Relaxed structures from a DFT study of an O vacancy near the interface of amorphous Al2O3 on β-Ga2O3(-201)

They can include metastable forms and reference structures, such as a clean host or a free molecule. Learned potentials proposed many of the starting structures, and made any amorphous part.

A periodic cell (Al96Ga120O323, charge +2), relaxed in HSE06:
539
Lattice="10.9108 10.5813 0 -10.2616 10.5813 0 0 0 25.3893" pbc="T T T"
Al 0.474 9.934 0.023
Al 0.822 20.549 0.033
Ga -4.607 8.681 0.116
Ga 5.996 8.727 0.138
Ga 3.703 6.683 0.229
Ga 4.007 17.231 0.239
Ga -0.679 2.297 0.341
Ga 1.737 4.261 0.397
Ga -2.423 10.729 0.412
Ga 8.2 10.766 0.449
Ga -0.381 12.82 0.372
Ga 2.015 14.816 0.459
O 3.419 4.871 0.799
O -5.129 6.942 0.766
O 5.474 6.971 0.764
O 3.703 15.435 0.826
O 1.036 2.691 1.027
O 0.454 5.538 1.036
O -2.975 9.084 1.016
O 7.647 9.106 1.021
O -5.802 9.971 1.089
O 4.778 9.97 1.11
O 1.308 13.251 1.084
O 0.729 16.101 1.069
O -2.16 6.144 1.155
O -0.666 11.047 1.168
O 9.959 11.085 1.173
O 4.218 12.501 1.242
O -4.051 14.612 1.184
O 6.544 14.614 1.165
O -1.864 16.724 1.174
O 2.623 7.709 1.279
O -0.087 8.501 1.304
O -8.713 10.443 1.314
O 1.852 10.434 1.315
O -3.593 12.029 1.268
O 7.001 12.038 1.26
O -6.369 12.492 1.267
O 2.946 18.286 1.289
O 0.243 19.097 1.32
O -1.758 3.405 1.406
O -1.47 13.971 1.391
Ga -4.133 5.89 2.02
Ga -3.8 16.492 2.022
Ga 4.668 14.347 2.094
Ga -5.911 14.365 2.1
Ga 1.053 7.194 2.239
Ga -1.885 8.03 2.174
Ga -7.363 9.287 2.176
Ga 3.22 9.289 2.17
Ga -8.172 12.207 2.228
Ga 2.403 12.188 2.239
Ga -1.556 18.631 2.2
Ga 1.372 17.789 2.257
Ga 5.396 11.388 2.422
Ga -1.209 4.962 2.483
Ga -5.189 11.392 2.452
Ga -2.984 13.495 2.52
Ga 7.605 13.495 2.484
Ga -0.883 15.541 2.483
Ga 0.265 10.112 2.625
Ga 0.598 20.71 2.631
O 4.945 5.338 3.119
O -3.463 7.37 3.129
O 7.123 7.389 3.141
O 5.26 15.905 3.117
O 2.77 3.235 3.153
O 3.081 13.805 3.154
O -0.679 6.72 3.254
O -6.936 10.968 3.305
O 3.642 10.978 3.3
O 5.834 13.116 3.334
O -0.362 17.312 3.265
O -2.916 4.648 3.361
O 2.089 6.042 3.422
O -6.286 8.19 3.409
O 4.297 8.198 3.415
O 1.493 8.838 3.407
O -1.326 9.456 3.436
O 9.267 9.479 3.447
O -4.746 13.117 3.352
O -2.584 15.228 3.374
O 2.402 16.621 3.428
O 1.821 19.43 3.414
O 0.638 1.105 3.467
O -4.117 10.257 3.505
O 6.466 10.268 3.504
O 0.948 11.665 3.478
O -0.052 3.938 3.552
O -1.923 12.349 3.604
O 8.662 12.361 3.597
O 0.261 14.513 3.561
Ga 3.791 6.513 3.967
Ga -4.589 8.538 4.012
Ga 5.991 8.553 4.02
Ga 4.111 17.086 3.961
Ga 1.664 4.376 4.067
Ga 1.981 14.951 4.071
Ga -0.568 2.281 4.15
Ga -2.457 10.684 4.16
Ga 8.123 10.703 4.161
Ga -0.244 12.852 4.162
Ga -0.821 6.88 5.131
Ga -0.5 17.464 5.143
Ga -3.019 4.766 5.214
Ga -7.061 11.098 5.166
Ga 3.519 11.104 5.163
Ga -4.875 13.228 5.217
Ga 5.705 13.23 5.198
Ga -2.692 15.351 5.227
Ga 1.386 8.954 5.251
Ga 1.712 19.535 5.258
O -1.311 5.203 5.715
O 0.859 7.276 5.733
O -7.512 9.427 5.748
O 3.072 9.431 5.747
O -5.358 11.536 5.713
O 5.222 11.541 5.711
O 7.403 13.661 5.746
O -0.987 15.789 5.731
O 1.181 17.86 5.74
O -3.176 13.663 5.754
O 1.504 4.485 5.932
O 3.677 6.605 5.869
O -1.969 8.05 5.947
O -4.715 8.703 5.892
O 5.868 8.708 5.9
O 1.821 15.069 5.936
O 3.997 17.185 5.864
O -0.706 2.388 5.996
O -4.17 5.956 5.951
O 0.213 10.164 5.989
O -2.568 10.837 5.997
O 8.014 10.839 6
O -8.19 12.289 5.976
O 2.388 12.293 5.977
O -0.385 12.974 6.006
O -6.027 14.42 5.96
O 4.553 14.419 5.952
O -3.844 16.539 5.965
O -1.647 18.633 5.96
O 0.538 20.743 5.993
Ga -6.484 8.348 6.942
Ga 4.099 8.352 6.947
Ga 5.178 15.965 6.943
Ga 0.506 1.135 6.989
Ga 2.683 3.252 6.978
Ga -0.294 4.142 6.986
Ga 4.856 5.384 6.956
Ga 1.902 6.232 6.958
Ga -3.528 7.488 6.953
Ga 7.054 7.49 6.967
Ga -1.35 9.586 6.985
Ga 9.234 9.588 6.99
Ga -4.326 10.48 6.975
Ga 6.253 10.485 6.973
Ga 0.827 11.716 6.993
Ga -2.153 12.61 7.024
Ga 8.43 12.608 7.016
Ga 3.002 13.837 6.977
Ga 0.028 14.726 6.999
Ga 2.223 16.814 6.963
O 2.522 7.784 7.947
O 0.918 2.901 7.996
O -1.86 3.577 8
O 3.105 5.025 7.993
O 0.346 5.662 7.993
O -5.31 7.124 7.973
O 5.275 7.128 7.986
O -3.128 9.227 7.986
O 7.453 9.23 7.993
O -5.872 9.893 7.968
O 4.71 9.9 7.973
O -0.949 11.362 8.009
O 9.635 11.358 8.006
O -3.719 12.03 8.001
O 6.863 12.03 8
O 1.237 13.49 8.005
O -1.535 14.16 8.02
O 3.425 15.608 7.991
O 0.668 16.248 8.009
O 2.847 18.365 7.951
O -2.501 6.423 8.212
O -0.317 8.521 8.22
O -8.721 10.643 8.223
O 1.861 10.645 8.224
O -6.538 12.77 8.214
O 4.041 12.776 8.213
O -4.369 14.901 8.229
O 6.216 14.904 8.213
O -2.182 17.007 8.234
O 0.002 19.104 8.233
Ga -3.011 4.763 8.797
Ga -0.809 6.847 8.786
Ga 1.38 8.959 8.771
Ga -7.022 11.084 8.757
Ga 3.557 11.091 8.758
Ga -4.859 13.225 8.796
Ga 5.722 13.233 8.782
Ga -2.688 15.344 8.82
Ga -0.489 17.43 8.806
Ga 1.703 19.541 8.77
Ga -5.414 7.24 9.837
Ga -3.239 9.35 9.848
Ga 7.337 9.349 9.849
Ga 0.788 3.029 9.854
Ga 2.983 5.136 9.861
Ga 5.167 7.24 9.854
Ga -1.074 11.484 9.864
Ga 9.509 11.482 9.861
Ga 1.1 13.627 9.863
Ga 3.295 15.727 9.859
O 0.294 1.345 10.407
O 2.487 3.455 10.408
O 4.67 5.575 10.447
O -3.728 7.675 10.418
O 6.851 7.679 10.444
O -1.554 9.801 10.413
O 9.02 9.802 10.425
O 0.618 11.941 10.413
O 2.8 14.05 10.413
O 4.986 16.162 10.432
O -0.372 4.221 10.631
O -6.583 8.421 10.615
O 3.989 8.422 10.613
O 1.251 9.077 10.63
O 6.181 10.544 10.637
O -4.4 10.553 10.612
O -7.145 11.201 10.619
O 3.436 11.213 10.621
O 8.351 12.687 10.626
O 5.605 13.349 10.649
O 1.57 19.652 10.633
O -3.116 4.886 10.665
O 1.833 6.318 10.675
O -0.916 6.976 10.653
O -2.226 12.681 10.655
O -4.968 13.34 10.662
O -0.056 14.811 10.669
O -2.791 15.467 10.694
O 2.142 16.904 10.681
O -0.61 17.557 10.679
Ga -1.929 3.649 11.645
Ga -5.951 9.968 11.608
Ga 4.609 9.967 11.611
Ga -8.922 10.844 11.616
Ga 1.664 10.854 11.617
Ga -3.792 12.092 11.642
Ga 6.785 12.118 11.625
Ga 2.781 18.439 11.648
Ga 0.253 5.749 11.674
Ga -2.699 6.617 11.7
Ga 2.45 7.854 11.664
Ga -0.503 8.722 11.654
Ga -6.737 12.975 11.662
Ga 3.84 12.989 11.663
Ga -1.611 14.225 11.679
Ga -4.571 15.1 11.722
Ga 6.01 15.108 11.704
Ga 0.57 16.339 11.707
Ga -2.384 17.198 11.731
Ga -0.193 19.304 11.66
O -2.067 8.164 12.647
O 0.107 10.28 12.614
O -8.292 12.371 12.628
O 2.292 12.386 12.638
O 0.423 20.854 12.626
O -4.27 6.061 12.693
O -7.732 9.589 12.654
O 2.855 9.605 12.657
O -5.544 11.731 12.707
O 5.038 11.753 12.711
O 7.238 13.887 12.73
O -6.142 14.522 12.674
O 4.436 14.538 12.667
O -3.946 16.637 12.729
O -1.762 18.758 12.686
O -0.894 2.574 12.829
O -1.473 5.407 12.77
O 0.684 7.526 12.778
O -4.925 8.902 12.833
O 5.615 8.886 12.843
O -2.761 11.021 12.844
O 7.82 11.056 12.827
O -3.348 13.876 12.759
O -1.168 16.002 12.835
O 0.97 18.101 12.791
O 1.282 4.663 12.851
O -0.572 13.164 12.869
O 1.602 15.262 12.887
O 3.455 6.833 12.975
O 3.769 17.422 12.961
Ga 7.298 9.384 13.301
Ga -1.057 11.469 13.333
Ga 9.526 11.478 13.336
Ga 0.805 2.984 13.371
Ga 2.947 5.133 13.447
Ga -3.234 9.335 13.385
Ga 1.132 13.575 13.396
Ga 5.152 7.234 13.516
Ga -5.434 7.255 13.453
Ga 3.277 15.726 13.468
Al -7.826 9.705 14.413
Al 2.765 9.732 14.418
Al -5.618 11.76 14.504
Al 4.968 11.808 14.506
Al 7.193 13.983 14.521
Al -1.442 5.481 14.59
Al 0.567 7.624 14.587
Al -3.411 13.955 14.552
Al 0.837 18.196 14.584
Al -1.146 16.047 14.66
O -6.178 10.126 14.942
O 4.414 10.167 14.936
O -3.998 12.32 15.006
O 6.594 12.366 14.996
O -2.052 3.865 15.082
O 0.193 5.963 15.114
O -9.005 10.782 15.139
O 1.6 10.823 15.138
O -1.759 14.435 15.145
O 2.431 18.792 15.141
O 0.708 2.861 15.197
O 2.161 8.238 15.158
O -3.341 9.463 15.23
O 7.184 9.521 15.168
O -1.188 11.527 15.172
O 9.379 11.534 15.174
O 1.05 13.492 15.232
O 5.982 15.122 15.227
O 0.488 16.55 15.168
O 2.86 5.006 15.254
O -2.565 6.659 15.322
O -5.255 7.352 15.3
O -6.773 12.856 15.328
O -4.577 15.114 15.303
O 3.178 15.624 15.282
O 5.362 7.364 15.364
O -0.597 8.731 15.381
O 3.835 12.898 15.366
O -0.329 19.288 15.444
O -2.215 17.238 15.503
Al -4.144 6.077 15.947
Al -8.429 12.256 15.976
Al 2.171 12.284 15.998
Al -5.032 9.01 16.141
Al 5.485 9.081 16.137
Al -0.089 10.33 16.148
Al -2.962 11.175 16.059
Al 7.606 11.306 16.098
Al -6.233 14.431 16.091
Al 4.382 14.487 16.111
Al -3.826 16.66 16.124
Al -0.939 2.73 16.198
Al 8.261 8.454 16.179
Al 10.478 10.347 16.175
Al -0.627 13.277 16.218
Al -2.112 8.258 16.411
Al 1.381 5.168 16.453
Al 1.665 15.702 16.464
Al 2.608 18.903 16.914
Al 2.328 8.319 16.964
O 5.95 10.702 17.037
O 0.075 1.359 17.118
O -4.65 10.635 17.052
O 0.403 11.939 17.116
O -2.328 12.688 17.058
O 8.296 12.811 17.074
O -0.068 4.16 17.171
O -6.681 8.987 17.242
O -1.873 10.125 17.204
O 8.672 10.175 17.185
O 0.198 14.742 17.199
O 1.506 6.792 17.345
O -3.842 8.019 17.315
O 6.815 8.071 17.323
O 3.941 9.053 17.258
O 2.693 4.201 17.445
O -3.641 5.22 17.406
O 1.023 9.457 17.442
O 1.76 17.387 17.411
O 1.356 20.055 17.447
O -7.682 11.595 17.526
O 2.91 11.613 17.539
O 2.986 14.798 17.462
O -5.241 13.877 17.627
O -3.593 15.77 17.632
O -1.269 7.175 17.704
O 5.419 14.08 17.672
Al -6.222 10.65 17.857
Al 4.407 10.734 17.913
Al -3.426 13.709 18.005
Al 7.307 13.979 18.088
Al -9.21 11.014 18.285
Al 1.38 11.007 18.273
Al -2.349 5.912 18.361
Al 3.88 4.13 18.72
Al 0.326 7.431 18.682
Al 4.151 14.675 18.743
Al -2.447 11.041 18.769
Al 8.137 11.133 18.798
Al -0.327 4.1 18.901
Al -0.14 14.697 18.912
O -2.081 4.224 18.965
O -1.882 14.531 19.008
Al 1.007 17.92 18.977
Al -3.922 8.226 19.088
Al 6.691 8.265 19.096
O -3.716 12.341 19.166
O 6.962 12.489 19.174
Al -3.048 15.789 19.27
O 0.135 5.745 19.546
O 4.034 5.626 19.622
O 2.103 7.987 19.586
O -5.996 10.926 19.642
O 0.435 16.314 19.599
O -3.077 6.772 19.72
O -5.62 8.298 19.704
O 4.974 8.335 19.697
O -3.024 9.588 19.689
O 7.608 9.621 19.689
O 4.709 11.027 19.653
O 4.546 16.102 19.695
O 2.532 18.467 19.731
O 0.529 2.866 19.833
O -2.711 17.402 19.81
O -0.28 8.591 19.92
O 1.476 10.796 19.945
O -1.133 11.259 19.867
O 9.511 11.262 19.855
O 0.753 13.496 19.873
O 0.101 19.13 19.899
O -9.07 10.747 19.953
O -6.657 13.529 20.039
O 3.81 13.509 20.017
Al -6.878 7.119 20.141
Al 3.577 7.241 20.097
Al -5.163 12.44 20.161
Al 5.551 12.646 20.291
O -4.154 14.907 20.328
Al 1.994 3.069 20.806
Al 1.236 9.151 20.821
Al -6.202 9.621 20.791
Al 4.456 9.72 20.787
Al 2.247 13.645 20.815
Al -0.031 1.298 20.895
Al -1.522 9.605 20.863
Al 9.087 9.641 20.871
Al 0.236 11.884 20.885
Al 1.574 19.741 20.914
O 6.164 14.287 20.99
Al 5.067 5.433 21.254
Al 0.354 5.813 21.291
Al -2.562 6.497 21.395
Al 5.409 15.864 21.379
Al 0.631 16.344 21.368
Al -2.24 17.183 21.534
O 1.715 4.659 21.631
O 2.945 9.44 21.744
O 1.999 15.229 21.692
O -1.313 5.236 21.834
O -6.434 6.874 21.821
O 4.107 6.898 21.781
O -7.675 9.421 21.799
O 1.619 1.828 21.94
O -1.923 8.04 21.924
O 0.014 10.254 21.904
O -4.769 12.227 21.899
O -1.063 15.829 21.857
O 0.36 20.834 21.905
O 0.942 7.307 21.983
O 5.727 12.053 21.983
O 1.871 12.416 21.958
O 1.212 17.866 22.018
O -1.549 18.696 21.977
O -4.135 6.249 22.09
O 6.422 6.307 22.149
O 5.589 9.336 22.068
O -5.041 9.38 22.072
O -1.051 2.226 22.222
O -0.788 12.8 22.235
O -2.437 10.571 22.299
O 8.172 10.603 22.311
O 4.366 4.333 22.528
Al -4.086 10.705 22.726
Al -5.057 7.671 22.833
Al 6.512 10.668 22.759
Al 5.952 13.706 22.777
O 4.637 14.991 22.782
Al -1.673 3.743 22.902
Al 5.498 7.705 22.857
Al -4.687 13.689 22.94
Al -1.394 14.305 22.921
Al 2.732 4.778 23.096
Al -0.988 11.229 23.209
Al 9.607 11.264 23.227
Al 2.994 15.334 23.188
O -3.369 3.699 23.495
Al 3.111 9.435 23.544
O -3.104 14.275 23.486
Al -7.457 9.419 23.587
Al 1.774 1.742 23.671
Al 1.021 7.363 23.712
Al -1.93 8.291 23.672
Al 2.055 12.312 23.678
Al -1.6 18.923 23.736
Al 1.322 17.953 23.751
O -3.644 7.993 23.984
O 6.95 8.019 24.004
O 2.168 3.432 24.101
O -7.179 11.128 24.101
O 3.38 11.132 24.098
O 2.281 6.137 24.161
O -0.683 7.04 24.225
O -6.278 8.189 24.186
O 4.282 8.196 24.177
O 1.539 8.954 24.244
O 2.38 13.996 24.162
O 2.555 16.728 24.214
O 0.273 1.053 24.341
O -0.383 17.643 24.263
O 1.869 19.541 24.264
O -0.797 4.149 24.407
O -1.164 9.736 24.392
O 9.457 9.772 24.41
O 0.56 11.613 24.357
O 5.617 13.008 24.418
O -0.537 14.759 24.401
O -4.376 10.538 24.471
O 6.197 10.515 24.502
O -5.002 13.003 24.499
O -1.998 12.264 24.678
O 8.617 12.27 24.679
Al 4.819 11.567 25.146
Al -5.769 11.512 25.203
Al -3.411 13.439 25.237
Al 7.164 13.47 25.161
Al -0.962 5.665 25.297
Al -0.675 16.251 25.31
